Compound, Case, Method, Remark, Result
Si dangling bond with two Ge back bonds and one O back bond near the interface between a HfO2/SiO2 stack and Si0.75Ge0.25(001) strained to the Si lattice constant, "0.4 Å into the Si0.75Ge0.25 from interface 4, the lower (001) face of Si0.75Ge0.25 against SiO2, total charge 0, reaction: Si• + HCl → Si-Cl + H", DFT-HSE06, "one path at one site in one model; the released atom ends up bonded, not free; not checked against measurements", initial-state energy relative to the isolated neutral dangling bond and gas-phase HCl -0.27 eV; transition-state energy relative to the isolated neutral dangling bond and gas-phase HCl 0.60 eV; total-energy change from separated reactants to separated products 0.20 eV
"C dangling-bond center (C occupying an outermost-layer Si site, three back bonds to C) near the interface in model 4 of SiO2 on the (0001) and (000-1) faces of 4H-SiC", "0.9 Å into the 4H-SiC from interface 1, the Si face, (0001), of 4H-SiC against SiO2, total charge 0, reaction: C• + HCl → C-Cl + H", HISS, one path at one site in one model; not checked against measurements, "initial-state energy relative to the isolated neutral dangling bond and gas-phase HCl 0.94 eV; transition-state energy relative to the isolated neutral dangling bond and gas-phase HCl 2.45 eV; E_FS − E(DB⁰) − E(HCl, gas) 2.12 eV; total-energy change from separated reactants to separated products 2.06 eV"